Simulation summary

aqueous [Ni(NO3)2(H2O)4], octahedral, triplet, ligand bound by 2 O; ligand, in any protonation state: nitrate by B3LYP-D4/C-PCM with no outer waters -> highest vibrational wavenumber in the harmonic approximation 3822 cm^-1